First-principles data

We ran HSE06 on an O vacancy near the interface of amorphous Al2O3 on amorphous InGa3Zn2O8 (0.8 Å into the amorphous InGa3Zn2O8 from interface 2, at a site bonded to 1 Al + 2 Ga) (remark: one site in one model; one charge is only metastable; the glass itself may hold the carrier; a lower structure may be missing; this method missed its lab check) and found that its ε(+2/0) − E_VBM, a-InGa3Zn2O8 is 3.79 eV, its separation between the amorphous InGa3Zn2O8 conduction-band edge and the +2/0 trap level, E_C − E_t is -0.93 eV, its ε(+2/0) − E_VBM, a-Al2O3 is 3.41 eV and its separation between the amorphous Al2O3 conduction-band edge and the +2/0 trap level, E_C − E_t is 2.02 eV.

We ran r2SCAN on V_O with added N near the a-HfO2/a-InGa3Zn2O8 interface (5.8 Å into the amorphous HfO2 from interface 1) (remark: one site in one model; a metastable level in HSE06; includes a wider rearrangement of the stack; the same calculation in HSE06 missed its lab check) and found that its ε(+4/+3) − E_VBM, a-InGa3Zn2O8 is 1.56 eV, its ε(+3/+2) − E_VBM, a-InGa3Zn2O8 is 1.26 eV and its ε(+1/0) − E_VBM, a-InGa3Zn2O8 is 1.46 eV.